Pt₆Ag₉F₂ (P3̄1m, No. 162) by r²SCAN => bulk modulus 146 GPa